DFT results

Formula; Symmetry; Method; Remark; Heat of formation [eV per atom]
TiMoNi3Al3; R3m; PW91; doubtful: it includes the strain energy of another functional's geometry; -0.36